crystal	symmetry	theory	remark	highest zone-center phonon frequency [cm-1]
ordered InP0.5Sb0.5	P4/mmm	SevenNet-0 (machine-learned potential)	without LO-TO splitting	151